Simulation summary

r2SCAN+rVV10 predicts that orthorhombic Bi₂MoO₆ has a total IR intensity per unit volume between 770 and 1250 cm⁻¹ of 3.88 km/mol per Å³.